Calculations on C-site Ca in silicon carbodiimide nitride in No. 41 with hybrid DFT (HSE06) (remark: this charge state isn't settled) yield a distance from the Ca atom to its nearest neighbour, N (charge -1) of 2.22 Å, a displacement of the Ca atom from the lattice site (charge -1) of 1.89 Å, a distance from the Ca atom to its nearest neighbour, N (charge -2) of 2.06 Å and a displacement of the Ca atom from the lattice site (charge -2) of 1.76 Å.
Calculations on an α-PbO2-type (TiO2)_16 cell with In occupying 1 and Sb occupying 1 of the Ti positions (lowest-energy configuration found, zero stress, space group P1) with r²SCAN+rVV10 (remark: not checked against measurements; the α-PbO2-type cell's phonons weren't tested) yield a shortest lattice constant of 4.565 Å, a middle lattice constant of 4.929 Å, a longest lattice constant of 5.536 Å, a volume per formula unit of 31.14 Å³ and a largest displacement from an ideal site of 0.20 Å.
With r²SCAN+rVV10 with HSE06 band edges, we obtain for Mn at an interstitial site in monoclinic arsenic(III) selenide (best-case growth conditions for incorporation, μ_Mn = -1.76 eV with the elemental standard state as zero) (remark: a lower state may be missing; not checked against measurements) a formation energy with Fermi level at valence band top (charge -3) of 7.22 eV and a formation energy with Fermi level in mid gap of 1.43 eV.
Calculations on rutile TiO2 with 1 Ce for Ti in 16 formula units (stress-free, space group Cm, the ideal rutile cell's axes a ≤ b) with r²SCAN+rVV10 (remark: this method missed its lab check; the rutile cell can't hold a distortion that may lower it; functionals disagree on how polar it is; the cell is polar, so this may be a frozen ferroelectric's response; undoped rutile TiO2 comes out much too soft) yield a soft-mode frequency along a of 59 cm-1, a soft-mode frequency along b of 65 cm-1, a soft-mode frequency along c of 28 cm-1, a soft-mode share of the ionic permittivity along a of 0.25, a soft-mode share of the ionic permittivity along b of 0.50 and a soft-mode share of the ionic permittivity along c of 0.74.
Calculations on a surface N atom (bonded to 4 Ta, and to Si of the adsorbate; 0.3 Å above the adsorbate-free surface's top heavy atom) beside reacted SiH3Cl (split into SiH2 (on N and Ta), H (on Ta) and Cl (on Ta)) on bare cubic TaN(100), distorted (coverage 0.65 per nm²) with PBEsol ΔSCF on r²SCAN+rVV10 geometries (remark: its lab check passed, but had no case like this; the thin slab distorts; the surface is metastable, as it has a lower form; the slab is probably too thin, so it may be 0.4 eV off; other products may be lower) yield a core-level N 1s binding energy (from the Fermi level, calibrated to one measured line) of 398.03 eV and a core-level N 1s binding-energy shift (relative to the substrate's own line) of -0.60 eV.
With HSE06 on r²SCAN+rVV10 geometries, we obtain for an antiparallel bilayer of Sb2Te3 in AbCaB CbAcB stacking (stacking notation starts at the bottom, capitals mark anions) (remark: not checked against measurements) a theoretical band gap of 0.8 eV.
With DFT (r2SCAN), we obtain for gallium vacancy near the heterointerface of pseudomorphic Al0.25Ga0.75N grown on GaN(0001) (6.1 Å into the Al0.25Ga0.75N from interface 2, the N face, (000-1), of GaN against Al0.25Ga0.75N, at a site bonded to 4 N, Fermi level at the VBM of GaN, against α-Ga) (remark: one site in one model; the defect moves or rebonds away from this site; includes a wider rearrangement of the stack; not checked against measurements) a formation energy (charge +2) of 7.92 eV.
With PBEsol on HSE06 geometries, we obtain for O-site N neighboring Si-site P in zircon-type ZrSiO4 (defect charge -1, electron spin 1/2, point symmetry ~C1) (remark: this charge is never the stable one) a net spin on all the N atoms of 0.00 electrons, a net spin on all the O atoms of 0.19 electrons, a net spin on all the P atoms of 0.01 electrons, a net spin on all the Si atoms of 0.02 electrons and a net spin on all the Zr atoms of 0.77 electrons.